Simulation summary

Within GGA-PBEsol, B solute at the Σ17 (530)[001] symmetrical tilt GB in bcc Mo (areal solute density 1/0.87 nm⁻²) (remark: only its sign in r2SCAN was checked against measurements) is found to have a Rice-Wang embrittlement energy per solute atom, signed negative for embrittlers and positive for cohesion enhancers, solute at its lowest-energy site on either fracture surface of 0.23 eV. Within RPBE, Ni at the (10-12)[1-210] symmetric tilt grain boundary in hcp Ru (one solute atom per 0.69 nm²) (remark: only its sign in r2SCAN was checked against measurements) is found to have a Rice-Wang embrittlement energy per solute atom, signed negative for embrittlers and positive for cohesion enhancers, solute at its lowest-energy site on either fracture surface of -0.14 eV. Cu substituting for Sc at the coincidence interface of Al3Sc(111) with Ti-terminated TiN(111) (1 solute per 0.87 nm², 1:4 surface unit cell match, twist angle 0°, TiN strain -3.4% and -3.4%) was studied in RPBE (remark: the same calculation in r2SCAN missed its lab check; an idealized interface, with no sites tried inside the TiN; the conductor would break within itself first), where its Rice-Wang strengthening energy per solute atom (positive = strengthening, negative = embrittling), solute remaining on the Al3Sc surface equals 0.69 eV. Mn substituting for Si at the (011) twin boundary in C54 TiSi2 (one solute atom per 1.13 nm², with a the shortest axis and c the longest) was studied in r²SCAN (remark: not checked against measurements; the fracture surfaces are metastable), where its Rice-Wang embrittlement energy per solute atom, signed negative for embrittlers and positive for cohesion enhancers, solute at its lowest-energy site on either fracture surface equals -0.97 eV, its segregation-induced change in ideal work of fracture per unit area, solute at its most stable site on either fracture surface equals -0.14 J/m^2 and its surface binding energy of the solute with respect to a substitutional site in bulk TiSi2, most stable site on either fracture surface, negative for binding equals -1.28 eV. silver at a Σ = 17 (410)[001] symmetrical tilt boundary in an fcc copper bicrystal (areal solute density 1/0.79 nm⁻²) was studied in RPBE (remark: only its sign in r2SCAN was checked against measurements), where its Rice-Wang embrittlement energy per solute atom, signed negative for embrittlers and positive for cohesion enhancers, solute at its lowest-energy site on either fracture surface equals -0.03 eV. nickel impurity at the CSL Σ5 (310)[001] symmetric tilt boundary in fcc rhodium (areal solute density 1/0.91 nm⁻²) was studied in r²SCAN (remark: only its sign was checked against measurements), where its solute-induced change in the work of separation per solute atom in the Rice-Wang model, solute staying where cleavage leaves it (negative = embrittling) equals 0.09 eV and its solute-induced change in work of separation, without solute migration to a more stable surface site equals 0.02 J/m^2. Within GGA-PBEsol, copper impurity at the CSL Σ5 (310)[001] symmetric tilt boundary in fcc aluminum (areal solute density 1/1.01 nm⁻²) (remark: only its sign in r2SCAN was checked against measurements) is found to have a Rice-Wang embrittlement energy per solute atom, signed negative for embrittlers and positive for cohesion enhancers, solute at its lowest-energy site on either fracture surface of 0.33 eV. Within r²SCAN, interstitial N at the metastable form of the coincidence interface of Al-terminated θ-CuAl2(001) with N-terminated WC-type TaN(0001) (1 solute per 1.08 nm², 3:15 surface unit cell match, twist angle 15°, TaN strain 0.1% and -3.7%) (remark: this method missed its lab check; an idealized interface, with no sites tried inside the TaN; the clean interface may be only metastable; a lower structure may exist; the fracture surfaces are metastable; the conductor would break within itself first) is found to have a Rice-Wang strengthening energy per solute atom (positive = strengthening, negative = embrittling), solute remaining on the TaN surface of 2.35 eV and an areal change in work of separation caused by the solute (negative if embrittling), solute on the TaN fracture surface of 0.35 J/m^2. S substituting for Ni at the Σ7 (321)[-111] symmetric tilt grain boundary in CsCl-type NiAl (one solute atom per 0.92 nm²) was studied in r²SCAN (remark: not checked against measurements), where its solute-induced change in the work of separation per solute atom in the Rice-Wang model, solute staying where cleavage leaves it (negative = embrittling) equals -1.96 eV, its solute-induced change in work of separation, without solute migration to a more stable surface site equals -0.34 J/m^2 and its surface segregation energy from a substitutional site in bulk NiAl, solute left at its as-cleaved site (negative if bound) equals -3.62 eV. Within GGA-PBEsol, F_i at the Σ5 (210)[001] STGB of CsCl-type RuAl (areal solute density 1/1.19 nm⁻²) (remark: not checked against measurements) is found to have a Rice-Wang embrittlement energy per solute atom, signed negative for embrittlers and positive for cohesion enhancers, solute at its lowest-energy site on either fracture surface of -3.38 eV. P substituting for Al at the Σ5 (210)[001] symmetric tilt grain boundary in L12 Al3Sc (one solute atom per 1.12 nm²) was studied in RPBE (remark: not checked against measurements), where its solute-induced change in the work of separation per solute atom in the Rice-Wang model, solute staying where cleavage leaves it (negative = embrittling) equals -0.35 eV. Si substituting for Sc at the coincidence interface of Al3Sc(111) with Ta-terminated WC-type TaN(0001) (1 solute per 0.87 nm², 1:4 surface unit cell match, twist angle 0°, TaN strain -1.6% and -1.6%) was studied in GGA-PBEsol (remark: the same calculation in r2SCAN missed its lab check; an idealized interface, with no sites tried inside the TaN; the conductor would break within itself first), where its Rice-Wang strengthening energy per solute atom (positive = strengthening, negative = embrittling), solute remaining on the Al3Sc surface equals 0.21 eV.